Calculated properties

1. Pd$_2$Ni (space group I4/mmm, #139), (100) surface, film thickness 6.8 Å: PBEsol work function 4.68 eV
2. NiVO$_4$ (space group Imma, #74), Mo substitutional on vanadium ($\mathrm{Mo_{V}}$), substituted fraction x = 1/6: r2SCAN lattice parameter along the a axis 5.758 Å, lattice parameter b 6.130 Å, c lattice constant 6.753 Å, average distance from the dopant site to its 6 nearest neighbors 1.937 Å, change in average atomic volume 1.695 %
3. Ga$_9$NAs$_8$ (space group P31m, #157), neutral As interstitial ($\mathrm{As_{i}}$), 36 atoms/cell: PBEsol (remark: doubtful) net spin magnetic moment per cell 0.125 Bohr magnetons, largest local spin magnetic moment μ$_{spin}$ 0.018 Bohr magnetons
4. Sn$_2$HgBi$_2$ (space group P-1, #2): optB86b-vdW (remark: doubtful: it includes the strain energy of another functional's geometry) enthalpy of formation 0.03 eV atom⁻¹
5. TiTa$_2$WN$_4$ (space group P3m1, #156), Nb substitutional on Ta ($\mathrm{Nb_{Ta}}$) (site 1 of 2), substituted fraction x = 1/8: rMS-RPBEl (remark: doubtful: it includes the strain energy of another functional's geometry) energy of substitution -0.14 eV
6. Zr$_2$IrPtSi$_2$ (space group Pmn2$_1$, #31): PBEsol (remark: without LO-TO splitting) highest phonon wavenumber at q = 0 (without LO–TO splitting) 392 cm-1
7. TiMnFeAl (space group F-43m): r2SCAN (remark: doubtful) N(E) within ~0.4 eV of E$_F$ 0.563 states/eV per atom, spin polarization around the Fermi energy -8.81 %, largest local spin magnetic moment μ$_{spin}$ 3.338 Bohr magnetons
8. YPt$_5$Al$_2$ (space group I4/mmm, #139), (100) surface, film thickness 10.2 Å: r2SCAN work function 4.54 eV
9. Ni$_5$Sn (space group R32, #155): PBEsol (remark: doubtful: the average over energy may be far from the value at the Fermi level itself, and can even change the other way) N(E) within ~0.4 eV of E$_F$ 1.514 states/eV per atom
10. LaYGa$_2$Al$_2$ (space group P-3m1, #164), (11-20) surface, film thickness 4.3 Å: PBEsol work function 3.57 eV
11. LaPdGaAl (space group R3m, #160), (11-20) surface, film thickness 8.5 Å: BLYP (remark: doubtful: it includes the strain energy of another functional's geometry) surface energy 0.83 J m⁻²
12. CaNi$_2$In$_2$ (space group C2/m, #12), (010) surface, film thickness 11.9 Å: HSE06 work function 3.65 eV
13. Pd$_2$Au$_5$Ag$_2$ (space group C2/m, #12), (100) surface, film thickness 8.5 Å: r2SCAN mean nearest-neighbour distance 2.793 Å, slab thickness between the outermost nuclei 7.078 Å, shortest interatomic distance 2.745 Å
14. RhAu$_2$Bi$_4$ (space group C2/m, #12), neutral Au vacancy ($\mathrm{V_{Au}}$) (next to 6 Bi and 2 Rh), 28 atoms/cell: BEEF-vdW N(E) within ~0.4 eV of E$_F$ 0.504 states/eV per atom
15. TiS$_2$ (titanium disulfide) (space group I4$_1$/amd, #141), Mn substitutional on Ti ($\mathrm{Mn_{Ti}}$), substituted fraction x = 1/8: PBEsol lattice parameter along the a axis 6.784 Å, c lattice constant 9.527 Å, average distance from the dopant site to its 6 nearest neighbors 2.325 Å, change in average atomic volume -1.414 %
16. CsMnVCl$_6$ (space group P312, #149), neutral Cs interstitial ($\mathrm{Cs_{i}}$), 27-atom cell, chemical potentials of the pure elements: r2SCAN+rVV10 (remark: doubtful: the reference from which the result counts may be unsound) energy of formation -3.23 eV
17. Sr$_2$HgAsSb (space group Cmc2$_1$, #36), (010) surface, film thickness 16.7 Å: HSE06 EA 2.18 eV
18. CoCuSn$_2$ (space group P-3m1, #164): r2SCAN enthalpy of formation 0.06 eV atom⁻¹
19. Cr$_2$Ni$_9$Sn (space group P4/mmm, #123), neutral Sn vacancy ($\mathrm{V_{Sn}}$), 48 atoms/cell: PBEsol N(E) within ~0.4 eV of E$_F$ 1.214 states/eV per atom, spin polarization around the Fermi energy 47.36 %, net spin magnetic moment per cell 13.22 Bohr magnetons, largest local spin magnetic moment μ$_{spin}$ 1.874 Bohr magnetons
20. FeNiTe (space group P-3m1, #164), freestanding sheet, 1 ML: r2SCAN+rVV10 (remark: doubtful: differences from other cells or methods may come from unequal k-meshes, smearings or other settings) magnetic moment 1.11 μB per atom
21. AgCu$_5$ (space group Cmmm, #65), (010) surface, film thickness 10.9 Å: r2SCAN+SOC work function 4.57 eV
22. BaZnAlSi$_2$ (space group I-4m2, #119): AM05 N(E) within ~0.4 eV of E$_F$ 0.380 states/eV per atom
23. Cu$_8$Se (space group I4/mmm, #139): optPBE-vdW (remark: doubtful: it includes the strain energy of another functional's geometry) enthalpy of formation 0.07 eV atom⁻¹
24. Hf$_4$TiSSe$_9$ (space group Cm, #8), freestanding sheet, 2-layer slab: vdW-DF3-opt1 ionisation energy 5.64 eV
25. Ca$_2$RhF$_8$ (space group C2/m, #12), (001) surface, film thickness 8.5 Å: PBEsol ionisation energy 6.08 eV
26. Al$_4$Co$_4$Ni$_4$CuAg$_3$ (space group Immm, #71): MACE-MPA-0 (machine-learned potential) enthalpy of formation -0.10 eV atom⁻¹
27. KAuCl2 (space group P63/mmc): MS1 (remark: doubtful) direction-averaged hole mass m$_h$ (harmonic mean) 2.536 m₀
28. Sc$_5$Co$_2$Au (space group Fmmm, #69), Ni substitutional on Au ($\mathrm{Ni_{Au}}$), substituted fraction x = 1/4: PBEsol N(E) within ~0.4 eV of E$_F$ 1.019 states/eV per atom
29. SrLaTeSe (space group R3m, #160): HSE06 (remark: doubtful: it includes the strain energy of another functional's geometry) enthalpy of formation -2.00 eV atom⁻¹
30. La$_2$NiZnO$_6$ (space group C2/m, #12), neutral interstitial H atom ($\mathrm{H_{i}}$), 40 atoms/cell: HSE06 (remark: doubtful) computed largest energy gap near the Fermi level 1.422 eV
31. Nb$_4$W$_3$ (space group Cm, #8), (010) surface, film thickness 8.0 Å: EV93 work function 3.35 eV
32. WPd4 (space group R-3m), (10-11) surface, 7.1 Å film: HSE12s N(E) within ~0.2 eV of E$_F$ 0.858 states/eV per atom